Simulation summary

Crystal; Space group; Case; Method; Remark; Result
Pt2Ge; P31m; V_Ge^{×} (site 1 of 2), 27-atom cell, Pt-rich; AM05; doubtful: it includes the strain energy of another functional's geometry; defect formation enthalpy ΔH_f 1.9 eV
ScAlN2; R-3m; under +2% of biaxial strain in the (0001) plane ({111} on the underlying cubic axes); DFT (PBEsol); -; "calculated maximum gap around the Fermi energy 0.387 eV; calculated occupied-unoccupied gap 0.387 eV"